Simulation summary

reaction Zr(CH3)2Cp2(g) + Si2H6(g) → ZrSi2(s) + CpH(g) + 7/2 C2H4(g) + H2(g) by RPBE//rev-vdW-DF2 (remark: this method missed its lab check, putting depositions too far uphill) → electronic energy of reaction 0.37 eV, Gibbs free energy change at 200 °C for gaseous reactants and products each at 1 bar -1.81 eV, Gibbs free energy change at 300 °C for gaseous reactants and products each at 1 bar -2.28 eV, Gibbs free energy change at 400 °C for gaseous reactants and products each at 1 bar -2.74 eV
clean (1-102) facet of α-phase Al2O3, ordered monolayer of the thiol C10H5F17S (R-SH → RS* + H*, R = 1H,1H,2H,2H-perfluorodecyl, H* on a surface anion), 2.74 × 10¹⁴ molecules/cm², 2 per cell by BEEF-vdW on rev-vdW-DF2 geometries (remark: not checked against measurements) → energy change per molecule on reaction of the gas with the uncoated surface (negative if energy is released) -1.94 eV
(2×1) Ge(100) with one hydrogen atom chemisorbed on each atom of the surface dimers, etch step (*Ge)2(*GeH)GeH + HF(g) → (*Ge)2GeHF + *GeH2 (HF breaking the Ge-Ge dimer bond), cell area 1.28 nm² by r²SCAN+rVV10 → barrier ZPE correction (referenced to the adsorbed initial state) -0.05 eV
amorphous oxide of Ga and Zn in the atomic ratio 2:1, Ga atom (bonded to 3 O; to 4 O without the defect; 1.51 Å from the defect) at an O vacancy (charge 0; the missing O was bonded to 2 Ga and 1 Zn; nearest metals Ga at 1.5 Å, Ga at 1.6 Å, Zn at 1.6 Å, Zn at 3.7 Å and Ga at 3.8 Å) by HSE06 on r²SCAN geometries (remark: such values missed their lab check; a learned potential made the glass; the sign means little, as η is near 1) → ⁷¹Ga QCC (C_Q) 5.4 MHz
rutile tin dioxide [P4_2/mnm, tetragonal], Sc substituting for Sn (Sc_{Sn}), charge 0, spin 1/2, about Cs symmetry, nucleus: Sn with 6 O at 2.04 to 2.07 Å, 4.71 Å from the atom with the most spin by r²SCAN on HSE06 geometries (remark: the isotropic part lacks core polarization) → isotropic ¹¹⁹Sn hyperfine coupling constant A_iso 22.9 MHz, A_dip(¹¹⁹Sn) (A∥ = A_iso + 2A_dip) 0.39 MHz
non-crystalline Al2O3 layer over a non-crystalline InGa3Zn2O8 underlayer, In atom (bonded to 6 O at 2.06 to 2.41 Å; 2.3 Å from the defect's centre; 5.4 Å into the amorphous InGa3Zn2O8 from the other interface) at an O vacancy (charge 0; 6.5 Å into the amorphous InGa3Zn2O8 from the interface) in a stack by HSE (remark: one small model of the interface) → ground-state intrinsic atomic orbital charge q_IAO of In 1.13 e
gaseous ZrCl4(OMe2), name: tetrachloro(dimethyl ether)zirconium by G0W0@ωB97X-D3(BJ)//ωB97X-D3(BJ) (remark: not checked against measurements) → binding energy of the occupied level numbered 1 from the HOMO, degenerate sets counted once 11.2 eV, binding energy of the occupied level numbered 2 from the HOMO, degenerate sets counted once 11.7 eV, binding energy of the occupied level numbered 3 from the HOMO, degenerate sets counted once 11.7 eV, binding energy of the occupied level numbered 4 from the HOMO, degenerate sets counted once 11.9 eV, binding energy of the occupied level numbered 5 from the HOMO, degenerate sets counted once 12.1 eV, binding energy of the occupied level numbered 6 from the HOMO, degenerate sets counted once 12.2 eV
reaction Mo(CO)6* → Mo(CO)5* + CO* on Mo/Si-terminated tetragonal MoSi2(110) by harmonic transition-state theory on rev-vdW-DF2 (remark: this method missed its lab check on barriers; a pose with a barely broken bond is lower; DFT didn't follow the whole path; the saddle is mainly another motion than the bond's breaking) → base-10 logarithm of the per-site reverse rate constant in s⁻¹ at 300 °C and unit coverages -11.7
Si-doped cubic BN (F-43m) with 3.12% of the N sites substituted (2.7×10²¹ cm⁻³), without spin-orbit coupling, r2SCAN cell size and shape kept as before doping, periodically spaced neutral dopants, local point group 3m by LAK on r²SCAN geometries (remark: not checked against measurements; another form is close in energy, and other methods may prefer it; other states lie between the host-like edges) → calculated dopant-induced band-gap change ΔEg between host-derived band edges 0.394 eV
pair of identically oriented GaSe monolayers stacked as AbbA BccB, at 4 GPa vertical pressure, sites listed from the bottom up, capitals for anions by rev-vdW-DF2 (remark: not checked against measurements) → calculated energy gap 1.1 eV
amorphous In-Ga-Zn-O (In:Ga:Zn = 1:1:4), Zn atom (with a share of the trapped electrons; neighbours O at 1.94 and 2.06 Å; nearest metal Zn at 2.50 Å; 1.07 Å from the defect) at an O vacancy with one H 2.9 Å away (charge -1; as H on metal; the missing O was bonded to 4 Zn; the metals nearest to the vacant site are Zn at 1.1 Å, Zn at 1.6 Å, Zn at 2.2 Å, Zn at 3.2 Å and Zn at 3.3 Å) by r²SCAN ΔSCF (remark: not checked against measurements; a learned potential made the glass; metals trap two of the electrons, and in HSE06 such forms are almost never as stable as charge +1; includes a lasting rearrangement of the glass; without the cell's charged background, about 0.2 eV higher per unit of positive charge) → XPS chemical shift ΔEb of the Zn 2p level relative to its mean in the defect-free film 0.37 eV
HfZrO4 [Pc], W on Hf's site next to interstitial H, polar orthorhombic phase, Hf and Zr in alternate (001) planes, charge -1, C1 symmetry, local vibrational mode: the 2nd highest of 3 by HSE06 at r²SCAN's lattice → ν_harm 1494 cm⁻¹
sp²-bonded a-BN, reaction B-N + HBr → B-Br + H-N of one molecule with one B-N bond, at a typical 1.48 Å bond making B–N–B angles of 105° and 108°, target B bonded to 3 N, leaving N to 3 B by r²SCAN+rVV10 (remark: not checked against measurements; the glass is a bond-switching model) → encounter complex energy relative to the infinitely separated molecule and glass -0.02 eV
amorphous In-Ga-Zn-O (In:Ga:Zn = 5:1:6), Zn atom (neighbours O at 1.95, 2.01, 2.08, 2.09 and 2.33 Å; nearest metal Zn at 2.83 Å; 3.82 Å from the defect) at interstitial H (charge +1; as a hydroxyl; nearest metals In at 2.6 Å, Zn at 2.7 Å, In at 2.8 Å, In at 2.8 Å and Ga at 2.9 Å) by r²SCAN (remark: such values missed their lab check; a learned potential made the glass) → ⁶⁷Zn C_Q 30.6 MHz, asymmetry parameter η of the electric field gradient tensor 0.50
single Cs atom adsorbed on a suspended 2H-WSe2 monolayer by HSE → thermodynamically stable charge state with the Fermi level at mid-gap 1 e, stable charge state, max. 1 e, lowest stable charge state 0.00 e
aqueous Sn(OH)-OSnOH + HF + H3O⁺ reaction (Sn–O cleavage, SnO cluster model), via initial addition of the incoming ligand to the metal, 1 M etchant as a preformed complex, 3 added explicit waters by r²SCAN-D4/SMD//B3LYP-D4 (remark: this method missed its lab check; rough, as its top isn't a saddle; the metal has fewer neighbors than in many solids, so may react far more easily than its film; the metal may hold too few waters; ωB97M-V's barriers on metals are below measured ones; forms with a further bridge, which can be much lower, were left out) → largest free energy barrier at 25 °C measured from the reactants or any preceding minimum 37.7 kJ/mol, log10(k_Eyring/s⁻¹) per bond at 25 °C with 1 mol/L pre-associated etchant 6.2